We ran r²SCAN+rVV10 with HSE06 band edges on a hexagonal Pt₂B(0001) contact on β-Li₃Sb(111) (remark: this method failed a lab check: a barrier's change between two metals on one substrate) and found that its n-type SBH is 0.589 eV and its p-type SBH is 0.440 eV.
When the 2D heterostructure Bi₂Te₂Se/GeH is calculated with r²SCAN+rVV10 with HSE06 band edges, the CBO (Bi₂Te₂Se − GeH) is -1.81 eV.
When a film of cubic SrCl₂(110) on CaFe2O4-type SrY₂O₄(001) is calculated with r²SCAN+rVV10, the interface separation energy is 0.880 J m-2, the shortest interatomic distance across the interface is 2.49 Å and the interface dipole is 0.0817 eV.
When a film of tetragonal Pt₂Si(101) on B1 CdO(100), coincidence cell 2 is calculated with r²SCAN+rVV10, the shortest interatomic distance across the interface is 2.25 Å and the interface dipole is 0.614 eV.
When the cubic InP(100)/orthorhombic RuP₂(101) heterojunction is calculated with r²SCAN+rVV10 with HSE06 band edges, the VBO (InP − RuP₂) is -0.349 eV and the CBO (InP − RuP₂) is -0.0130 eV.
We ran r2SCAN on Sr₂PbTiO₆ [P2₁/c, no. 14] and found that its density is 6.59 g cm⁻³, its energy relative to the most stable decomposition products is 33 meV atom⁻¹ and its cohesive energy is 5.47 eV/atom.
We ran r2SCAN on NbW9 [P-1] and found that its G is 148 GPa and its modulus of elasticity is 382 GPa.
We ran PBEsol on YBiHf2O8 [P-1] and found that its ΔEf is -2.81 eV/atom.
We ran r²SCAN+rVV10 with HSE06 band edges on the orthorhombic LaRhO₃(001)/tetragonal BaTiO₃(110) heterojunction and found that its VBO (LaRhO₃ − BaTiO₃) is 1.36 eV and its CBO (LaRhO₃ − BaTiO₃) is 0.224 eV.
When a Hg₀.₆₈₇₅Zn₀.₂₅Cd₀.₀₆₂₅Te/Hg₀.₃₇₅Cd₀.₆₂₅Se₀.₅₆₂₅Te₀.₄₃₇₅ heterostructure, pseudomorphic on CdTe(001) is calculated with HSE06 + SOC, the CBO (Hg₀.₃₇₅Cd₀.₆₂₅Se₀.₅₆₂₅Te₀.₄₃₇₅ − Hg₀.₆₈₇₅Zn₀.₂₅Cd₀.₀₆₂₅Te) is -0.0939 eV, the VBO (Hg₀.₆₈₇₅Zn₀.₂₅Cd₀.₀₆₂₅Te − Hg₀.₃₇₅Cd₀.₆₂₅Se₀.₅₆₂₅Te₀.₄₃₇₅) is 0.338 eV, the theoretical Eg(Hg₀.₆₈₇₅Zn₀.₂₅Cd₀.₀₆₂₅Te) is 0.172 eV and the theoretical Eg(Hg₀.₃₇₅Cd₀.₆₂₅Se₀.₅₆₂₅Te₀.₄₃₇₅) is 0.416 eV.
We ran r²SCAN+rVV10 on a film of cubic KCl(100) on rhombohedral Al₂O₃(011̄2) and found that its interface separation energy is 0.422 J m-2, its shortest interatomic distance across the interface is 2.47 Å and its interface dipole is -1.59 eV.
When a film of orthorhombic ZnCl₂(100) on orthorhombic ZnSiN₂(100), coincidence cell 2 is calculated with r²SCAN+rVV10, the interface separation energy is 1.28 J m-2, the shortest interatomic distance across the interface is 1.87 Å and the interface dipole is -0.700 eV.